Simulation summary

ZnGeAs0.214P1.786 (I-42d, tetragonal), randomly substituted solid solution by HSE → gaps to the conduction edge at other points (zone-boundary point k = (0.5, 0.5, 0)) 1.95 eV
CuZn2AlS4 (I-42m), interstitial H, in the growth that favours it most by r²SCAN with HSE06 band edges → formation energy with Fermi level in mid gap 2.11 eV
tetragonal Sc3AgZn2 (001) (P4/mmm, tetragonal), Ag termination above Sc by r²SCAN → work function 4.15 eV
trigonal NiIr2F9 (P321, trigonal) by r²SCAN → calculated band gap 0.00 eV